With optB88-vdW//r2SCAN+rVV10, we obtain for the reaction O-[C3H9Si]* + AlEt3 → O-AlEt2* + [C3H9Si]Et (AlEt3 = triethylaluminium) at a full inhibitor layer of (dimethylamino)trimethylsilane (bound by SiMe3(NMe2) + H* → SiC3H9* + C2H7N; 2.8 per nm²), less one molecule per cell, on a-SiO2 with a surface OH coverage of 4.1 per nm² (simulation cell cross-section 1.45 nm²) (remark: not checked against measurements; one patch of a glass that a learned potential made; the slab has a lower form) an energy of the transition state with respect to the separated reactants of 1.22 eV, a surface reaction barrier starting from the adsorbed state of 2.42 eV, a ΔEr for forming the adsorbed products from the non-interacting reactants of -1.40 eV and a net reaction energy with reactants and products at infinite separation of -0.97 eV.